DFT results

At the r2SCAN on HSE06 geometries level, Cu on Zn's site next to N on O's site in wurtzite ZnO [P63mc] (charge -1, spin 1/2, about C3v symmetry, nucleus: Zn with 4 O at 1.95 to 1.98 Å, 3.25 Å from the atom with the most spin, mean of 3 alike) (remark: the isotropic part lacks core polarization) shows an isotropic hyperfine coupling constant of ⁶⁷Zn of 2.06 MHz and an axial component (A∥ − A_iso)/2 of the ⁶⁷Zn hyperfine tensor of 0.45 MHz. At the HSE level, Sc on Ga's site next to Zn on Ga's site in wurtzite GaN [P63mc] (charge 0, spin 1/2, about Cs symmetry, nucleus: Zn with 4 N at 1.97 to 2.22 Å, part of the defect, 2.22 Å from the atom with the most spin) (remark: the isotropic part lacks core polarization) shows an isotropic hyperfine coupling constant of ⁶⁷Zn of -53.9 MHz and an axial component (A∥ − A_iso)/2 of the ⁶⁷Zn hyperfine tensor of 7.59 MHz. At the DD-PBE0 on HSE06 geometries level, the (N_O + N_O) complex in InGaZnO4 [P2/m] (Ga and Zn ordered in rows, charge +2, spin 1, on the O site with 2 Ga and 2 Zn at a mean 1.99 Å and the O site with 3 In and 1 Zn at a mean 2.12 Å, about C1 symmetry, nucleus: Zn with 3 O at 1.96 to 2.00 Å and 1 N at 2.08 Å, 2.83 Å from the atom with the most spin) (remark: the ground state is unsure; the isotropic part lacks core polarization) shows an isotropic hyperfine coupling constant of ⁶⁷Zn of 28.9 MHz and an axial component (A∥ − A_iso)/2 of the ⁶⁷Zn hyperfine tensor of 2.58 MHz. According to HSE, Be on Al's site next to Zn on Al's site in wurtzite AlN [P63mc] (charge -1, spin 1/2, about Cs symmetry, nucleus: Zn with 4 N at 1.96 to 2.24 Å, part of the defect, 2.24 Å from the atom with the most spin) (remark: the isotropic part lacks core polarization) has an isotropic hyperfine coupling constant of ⁶⁷Zn of -45.6 MHz and an axial component (A∥ − A_iso)/2 of the ⁶⁷Zn hyperfine tensor of 8.39 MHz. According to PBEsol on HSE06 geometries, Zn on Y's site in cubic Y2O3 [Ia-3] (charge 0, spin 1/2, on the Y site with 6 O at a mean 2.28 Å, about C1 symmetry, nucleus: Zn with 4 O at 2.00 to 2.21 Å, part of the defect, 2.86 Å from the atom with the most spin) (remark: a lower, rearranged state exists; the isotropic part lacks core polarization) has an isotropic hyperfine coupling constant of ⁶⁷Zn of -7.14 MHz and an axial component (A∥ − A_iso)/2 of the ⁶⁷Zn hyperfine tensor of 1.08 MHz. At the PBEsol on HSE06 geometries level, the (Zn_Ga + Zn_Ga) complex in monoclinic Ga2O3 (charge -1, spin 1/2, on the Ga site with 4 O at a mean 1.84 Å and the Ga site with 4 O at a mean 1.84 Å, about Cs symmetry, nucleus: Zn with 4 O at 1.89 to 1.99 Å, part of the defect, 1.99 Å from the atom with the most spin, mean of 2 alike) (remark: the isotropic part lacks core polarization) shows an isotropic hyperfine coupling constant of ⁶⁷Zn of -12.9 MHz and an axial component (A∥ − A_iso)/2 of the ⁶⁷Zn hyperfine tensor of -2.94 MHz. At the PBEsol on HSE06 geometries level, Ge on Al's site next to Zn on Al's site in alpha-Al2O3 [R-3c] (charge +1, spin 1/2, about C1 symmetry, nucleus: Zn with 6 O at 1.92 to 2.18 Å, part of the defect, 2.08 Å from the atom with the most spin) (remark: the isotropic part lacks core polarization) shows an isotropic hyperfine coupling constant of ⁶⁷Zn of -28.7 MHz and an axial component (A∥ − A_iso)/2 of the ⁶⁷Zn hyperfine tensor of -17.4 MHz. According to DD-PBE0 on HSE06 geometries, Mg on In's site next to Zn on In's site in bixbyite In2O3 [Ia-3] (charge -1, spin 1/2, on the In site with 6 O at a mean 2.18 Å and the In site with 6 O at a mean 2.19 Å, about C1 symmetry, nucleus: Zn with 5 O at 2.01 to 2.24 Å, part of the defect, 2.67 Å from the atom with the most spin) (remark: this charge is never the stable one; the isotropic part lacks core polarization) has an isotropic hyperfine coupling constant of ⁶⁷Zn of -16.9 MHz and an axial component (A∥ − A_iso)/2 of the ⁶⁷Zn hyperfine tensor of 1.12 MHz.